Simulation summary

- Ga2Al2NP3 (P3m1), -1.5% uniaxial strain parallel to [0001]: GGA-PBEsol (remark: doubtful: the gap is so narrow that the bands may be inverted) electron effective mass m* 0.15 m_e
- C4H11NO2S (Pmn21): r2SCAN+D3(BJ) electron effective mass m* 0.99 m_e
- tetragonal SrSnO3, -3.6% uniaxial strain parallel to [110]: r2SCAN+D3(BJ) electron effective mass m* 0.31 m_e
- C3H3BrO2 (Cmc21), 4 GPa: OFR2 (remark: doubtful) electron effective mass m* 2.73 m_e
- Ge20H46N2O2Zn2 (P-1): DFT-LDA electron effective mass m* 0.88 m_e
- Be2Si2PAs3 (C2): mTASK electron effective mass m* 0.36 m_e
- GeS2 (I-42d), under biaxial strain of +2% in the (100) plane, other dimensions fixed: DFT-LDA electron effective mass m* 0.78 m_e
- Na2ZnTiTe4 (I-4): r²SCAN electron effective mass m* 0.69 m_e